Calculated properties

| Compound | Theory | Remark | N2 migration barrier standard deviation (lowest single hop per site, over sites next to voids, defect charge 0) [eV] |
|---|---|---|---|
| interstitial N2 in amorphous In-Ga-O (In:Ga = 1:1) | HISS | a learned potential made the glass; not checked against measurements; a lower hop is often missed; one hop doesn't show how mobile it is | 1.18 |